RPBE predicts that Au-doped Σ9 (221)[1-10] symmetric tilt grain boundary in bcc Mo (one solute atom per 0.89 nm²) (remark: only its sign in r2SCAN was checked against measurements) has a Rice-Wang change in the work of separation per solute atom (negative if embrittling) (solute at its most stable site on either fracture surface) of -1.06 eV.
RPBE predicts that Al substituting for Mo at the coincidence interface of tetragonal MoSi2(110) with bcc Ta(110) (one solute atom per 1.06 nm², matched at 3:7 surface cells, rotated by 24.7°, Ta strained by 1.4% and -3.1%) (remark: the same calculation in r2SCAN missed its lab check; an idealized interface, with no sites tried inside the Ta; the conductor would break within itself first) has a Rice-Wang change in the work of separation per solute atom (negative if embrittling) (solute on the Ta fracture surface) of -0.35 eV.
RPBE predicts that B at the Σ9 (221)[1-10] symmetric tilt grain boundary in bcc W (one solute atom per 0.90 nm²) (remark: only its sign in r2SCAN was checked against measurements) has a Rice-Wang change in the work of separation per solute atom (negative if embrittling) (solute at its most stable site on either fracture surface) of 0.68 eV.
r²SCAN predicts that Zr segregated at the Σ7 (321)[-111] symmetric tilt grain boundary in fcc Cu (one solute atom per 0.96 nm²) (remark: only its sign was checked against measurements) has a Rice-Wang change in the work of separation per solute atom (negative if embrittling) (solute left where the cleavage finds it) of 0.81 eV and a change in the work of separation per area (solute left where the cleavage finds it) of 0.14 J/m².
r²SCAN predicts that substitutional Ni on the Si sublattice at the Σ5 (310)/[001] STGB in fluorite CoSi2 (one solute atom per 0.89 nm²) (remark: not checked against measurements; the host has moments that may be an artifact; the fracture surfaces are metastable) has a Rice-Wang change in the work of separation per solute atom (negative if embrittling) (solute left where the cleavage finds it) of 0.02 eV, a change in the work of separation per area (solute left where the cleavage finds it) of 0.00 J/m² and a free-surface segregation energy from a substitutional site in bulk CoSi2 (negative if bound) (solute left where the cleavage finds it) of -1.55 eV.
PBEsol gives Ta segregated at the Σ9 (221)[1-10] symmetric tilt grain boundary in fcc Rh (one solute atom per 0.87 nm²) (remark: only its sign in r2SCAN was checked against measurements) a Rice-Wang change in the work of separation per solute atom (negative if embrittling) (solute at its most stable site on either fracture surface) of -0.23 eV.
r²SCAN gives Sn at the Σ9 (114)[1-10] symmetric tilt grain boundary in fcc Ir (one solute atom per 1.25 nm²) (remark: only its sign was checked against measurements; the parted cell's thin grains changed as it relaxed) a Rice-Wang change in the work of separation per solute atom (negative if embrittling) (solute at its most stable site on either fracture surface) of -1.82 eV and a change in the work of separation per area (solute at its most stable site on either fracture surface) of -0.23 J/m².
RPBE predicts that Ge-for-Al substitution at the (101)[010] symmetric tilt grain boundary in the θ phase CuAl2 (one solute atom per 0.92 nm²) (remark: not checked against measurements; a lower structure of the clean boundary exists) has a Rice-Wang change in the work of separation per solute atom (negative if embrittling) (solute at its most stable site on either fracture surface) of -0.55 eV.
r²SCAN predicts that IrAl (CsCl prototype), Σ5 (310)[001] symmetric tilt GB, Ta on Ir site (one solute atom per 0.85 nm²) (remark: not checked against measurements) has a Rice-Wang change in the work of separation per solute atom (negative if embrittling) (solute at its most stable site on either fracture surface) of 0.20 eV, a change in the work of separation per area (solute at its most stable site on either fracture surface) of 0.04 J/m² and a free-surface segregation energy from a substitutional site in bulk IrAl (negative if bound) (solute at its most stable site on either fracture surface) of -1.85 eV.
RPBE gives Mo segregant at the N-terminated Cu(111)/WC-type TaN(0001) coincidence interface (one solute atom per 0.66 nm², matched at 4:3 surface cells, rotated by 30°, TaN strained by -0.6% and -0.6%) (remark: the same calculation in r2SCAN missed its lab check; an idealized interface, with no sites tried inside the TaN; the two sides sheared, so it depends on the coverage; the fracture surfaces are metastable) a Rice-Wang change in the work of separation per solute atom (negative if embrittling) (solute on the Cu fracture surface) of 2.35 eV.
RPBE predicts that Sn at the Rh(111)/TiN(111) coincidence interface with N-terminated TiN (one solute atom per 1.00 nm², matched at 16:13 surface cells, rotated by 13.9°, TiN strained by -0.4% and -0.4%) (remark: the same calculation in r2SCAN missed its lab check; an idealized interface, with no sites tried inside the TiN) has a Rice-Wang change in the work of separation per solute atom (negative if embrittling) (solute on the Rh fracture surface) of -1.14 eV.
r²SCAN predicts that H interstitial at the (110) twin boundary in MnP-type NiSi (one solute atom per 0.68 nm²) (remark: not checked against measurements; the fracture surfaces are metastable) has a Rice-Wang change in the work of separation per solute atom (negative if embrittling) (solute at its most stable site on either fracture surface) of -1.54 eV and a free-surface segregation energy from an interstitial site in bulk NiSi (negative if bound) (solute at its most stable site on either fracture surface) of -1.60 eV.
r²SCAN gives P-for-Ti substitutional defect at the coincidence heterointerface between C54 TiSi2(001) and Ta-terminated WC-type TaN(0001) (one solute atom per 1.38 nm², matched at 7:19 surface cells, rotated by 4.2°, TaN strained by -1.2% and -1.8%, with a the shortest axis and c the longest) (remark: this method missed its lab check; an idealized interface, with no sites tried inside the TaN; the host has moments that may be an artifact; may depend strongly on the coverage; the conductor would break within itself first) a Rice-Wang change in the work of separation per solute atom (negative if embrittling) (solute on the TaN fracture surface) of -2.23 eV and a change in the work of separation per area (solute on the TaN fracture surface) of -0.26 J/m².
r²SCAN predicts that interstitial F at the Σ5 (210)[001] symmetric tilt grain boundary in fluorite NiSi2 (one solute atom per 1.30 nm²) (remark: not checked against measurements; it's nearly two separate defects in one place; the cut leaves faces that lie above the crystal's plain ones) has a Rice-Wang change in the work of separation per solute atom (negative if embrittling) (solute at its most stable site on either fracture surface) of -1.82 eV and a change in the work of separation per area (solute at its most stable site on either fracture surface) of -0.22 J/m².
RPBE predicts that Ni-for-Sc substitution at the coincidence-site-lattice interface of Al3Sc(111) with O-terminated α-quartz SiO2(0001) (one solute atom per 0.87 nm², matched at 3:4 surface cells, rotated by 30°, SiO2 strained by 1.7% and 1.7%) (remark: the same calculation in r2SCAN missed its lab check; an idealized interface, with no sites tried inside the SiO2; the partner has distorted; a lower structure may exist; the conductor would break within itself first; the fracture surfaces are metastable; the bare oxygen-rich face may have a lower form) has a Rice-Wang change in the work of separation per solute atom (negative if embrittling) (solute on the Al3Sc fracture surface) of -0.49 eV.
RPBE gives sulfur at the coincidence-lattice interface between Ru(0001) and the N-terminated (000-1) face of wurtzite-structure AlN (one solute atom per 0.76 nm², matched at 4:3 surface cells, rotated by 30°, AlN strained by 0.5% and 0.5%) (remark: the same calculation in r2SCAN missed its lab check; an idealized interface, with no sites tried inside the AlN) a Rice-Wang change in the work of separation per solute atom (negative if embrittling) (solute on the Ru fracture surface) of -2.33 eV.
r²SCAN gives nickel substituting for aluminum at the coincidence interface between Al-terminated θ-CuAl2(001) and O-terminated α-quartz SiO2(0001) (one solute atom per 1.08 nm², matched at 3:5 surface cells, rotated by 15°, SiO2 strained by 3.5% and -0.4%) (remark: this method missed its lab check; an idealized interface, with no sites tried inside the SiO2; the partner has distorted; may depend strongly on the coverage; the conductor would break within itself first; the fracture surfaces are metastable; the bare oxygen-rich face may have a lower form) a Rice-Wang change in the work of separation per solute atom (negative if embrittling) (solute on the CuAl2 fracture surface) of 0.56 eV and a change in the work of separation per area (solute on the CuAl2 fracture surface) of 0.08 J/m².
PBEsol predicts that In at the coincidence interface of Mo(110) with Ti-terminated TiN(111) (one solute atom per 0.98 nm², matched at 14:13 surface cells, rotated by 0.8°, TiN strained by 0.2% and -2.7%) (remark: the same calculation in r2SCAN missed its lab check; an idealized interface, with no sites tried inside the TiN) has a Rice-Wang change in the work of separation per solute atom (negative if embrittling) (solute on the Mo fracture surface) of -1.55 eV.
PBEsol gives the Si-for-Al substitution at the coincidence-type interphase boundary between (110)-oriented RuAl and (0001)-oriented Ti (one solute atom per 1.26 nm², matched at 10:18 surface cells, rotated by 5.3°, Ti strained by -2.2% and -4.2%) (remark: the same calculation in r2SCAN missed its lab check; an idealized interface, with no sites tried inside the Ti; a lower structure may exist; a lower, rearranged form isn't counted; the conductor would break within itself first) a Rice-Wang change in the work of separation per solute atom (negative if embrittling) (solute on the RuAl fracture surface) of -0.04 eV.
PBEsol predicts that P in place of Al at the NiAl(110)/AlN(000-1) (wurtzite, N-terminated) coincidence interface (one solute atom per 0.93 nm², matched at 8:11 surface cells, rotated by 12.4°, AlN strained by 3.7% and -2.7%) (remark: the same calculation in r2SCAN missed its lab check; an idealized interface, with no sites tried inside the AlN; the conductor would break within itself first) has a Rice-Wang change in the work of separation per solute atom (negative if embrittling) (solute on the NiAl fracture surface) of -0.78 eV.
r²SCAN predicts that Y at the coincidence interface of Cu(111) with bcc Ta(110) (one solute atom per 0.78 nm², matched at 14:10 surface cells, rotated by 10.2°, Ta strained by 3.1% and -2.7%) (remark: this method missed its lab check; an idealized interface, with no sites tried inside the Ta; the conductor would break within itself first) has a Rice-Wang change in the work of separation per solute atom (negative if embrittling) (solute on the Ta fracture surface) of -0.72 eV and a change in the work of separation per area (solute on the Ta fracture surface) of -0.15 J/m².
HSE06 gives Si substituting for Hf at the (-111) twin boundary in monoclinic HfO2 (charge 0, one solute atom per 1.32 nm²) (remark: not checked against measurements) a Rice-Wang change in the work of separation per solute atom (negative if embrittling) (solute left where the cleavage finds it) of 2.56 eV.
RPBE predicts that interstitial C at the (114)[1-10] symmetric tilt grain boundary in C11b WSi2 (one solute atom per 0.82 nm²) (remark: not checked against measurements) has a Rice-Wang change in the work of separation per solute atom (negative if embrittling) (solute at its most stable site on either fracture surface) of -1.78 eV.
RPBE predicts that interfacial Zr at coincident Cu(111)/3C-SiC(-1-1-1) (C-terminated) (one solute atom per 0.72 nm², matched at 13:9 surface cells, rotated by 13.9°, SiC strained by -1.4% and -1.4%) (remark: the same calculation in r2SCAN missed its lab check; an idealized interface, with no sites tried inside the SiC) has a Rice-Wang change in the work of separation per solute atom (negative if embrittling) (solute on the Cu fracture surface) of 1.92 eV.
r²SCAN predicts that Mn_Si at the (211) twin boundary in C11b MoSi2 (one solute atom per 0.85 nm²) (remark: not checked against measurements) has a Rice-Wang change in the work of separation per solute atom (negative if embrittling) (solute at its most stable site on either fracture surface) of 0.54 eV, a change in the work of separation per area (solute at its most stable site on either fracture surface) of 0.10 J/m² and a free-surface segregation energy from a substitutional site in bulk MoSi2 (negative if bound) (solute at its most stable site on either fracture surface) of -0.90 eV.
rev-vdW-DF2 predicts that P substituting for Mo at the coincidence interface of tetragonal MoSi2(110) with two sheets of graphene (one solute atom per 0.71 nm², matched at 4:13 surface cells, rotated by 13.9°, graphene strained by 2.1% and 1.8%) (remark: the same calculation in r2SCAN missed its lab check; an idealized interface, with no sites tried inside the graphene) has a Rice-Wang change in the work of separation per solute atom (negative if embrittling) (solute on the MoSi2 fracture surface) of -0.16 eV.
r²SCAN predicts that interfacial In in the Ru(0001)/bcc-Ta(110) coincidence-lattice supercell (one solute atom per 0.76 nm², matched at 6:5 surface cells, rotated by 19.5°, Ta strained by 0.2% and -1.8%) (remark: this method missed its lab check; an idealized interface, with no sites tried inside the Ta; the conductor would break within itself first) has a Rice-Wang change in the work of separation per solute atom (negative if embrittling) (solute on the Ta fracture surface) of -1.12 eV and a change in the work of separation per area (solute on the Ta fracture surface) of -0.24 J/m².
PBEsol gives Al at the Ru(0001)/N-terminated WC-type TaN(0001) coincidence interface (one solute atom per 1.01 nm², matched at 16:13 surface cells, rotated by 13.9°, TaN strained by 2.2% and 2.2%) (remark: the same calculation in r2SCAN missed its lab check; an idealized interface, with no sites tried inside the TaN; the fracture surfaces are metastable) a Rice-Wang change in the work of separation per solute atom (negative if embrittling) (solute on the TaN fracture surface) of -0.23 eV.
r²SCAN predicts that Ni at the coincidence-site interface formed by joining Rh(111) to Ti(0001) (one solute atom per 1.00 nm², matched at 16:13 surface cells, rotated by 13.9°, Ti strained by 1.6% and 1.6%) (remark: this method missed its lab check; an idealized interface, with no sites tried inside the Ti; a lower structure may exist; the conductor would break within itself first) has a Rice-Wang change in the work of separation per solute atom (negative if embrittling) (solute on the Ti fracture surface) of 0.18 eV and a change in the work of separation per area (solute on the Ti fracture surface) of 0.03 J/m².
RPBE gives Pd at the Ru/TiN coincidence phase boundary, (0001) plane of Ru against the N-terminated (111) plane of TiN (one solute atom per 1.01 nm², matched at 16:13 surface cells, rotated by 13.9°, TiN strained by 0.3% and 0.3%) (remark: the same calculation in r2SCAN missed its lab check; an idealized interface, with no sites tried inside the TiN) a Rice-Wang change in the work of separation per solute atom (negative if embrittling) (solute on the Ru fracture surface) of -0.49 eV.
RPBE predicts that Mo-for-Al substitution at the coincidence-site-lattice interface of NiAl(110) with O-terminated α-quartz SiO2(0001) (one solute atom per 1.74 nm², matched at 15:8 surface cells, rotated by 30°, SiO2 strained by 2.9% and 0.8%) (remark: the same calculation in r2SCAN missed its lab check; an idealized interface, with no sites tried inside the SiO2; the partner has distorted; the conductor would break within itself first; the fracture surfaces are metastable; the bare oxygen-rich face may have a lower form) has a Rice-Wang change in the work of separation per solute atom (negative if embrittling) (solute on the NiAl fracture surface) of 0.10 eV.
PBEsol gives Mg→Ni substitution (Mg in place of Ni) at the Σ3 (111)[1-10] symmetric tilt GB in CsCl-structure NiAl (one solute atom per 0.57 nm²) (remark: not checked against measurements; the fracture surfaces are metastable) a Rice-Wang change in the work of separation per solute atom (negative if embrittling) (solute left where the cleavage finds it) of -0.93 eV.